Computed values

Cu2BeGeSe4 (I-4) by HSE06 hybrid DFT => computed smallest valence-to-conduction band separation at the same k-point 1.44 eV, computed SOC-corrected band gap 1.30 eV